First-principles data

HSE06 gives Si-site P in β-Si3N4 (charge state -3, P relaxed off-center, resembling an interstitial–vacancy pair) an on-site force constant of P along the softest direction of 11.1 eV/Å², a middle eigenvalue of the on-site force-constant matrix of P of 18.8 eV/Å² and an on-site force constant of P along the stiffest direction of 28.7 eV/Å².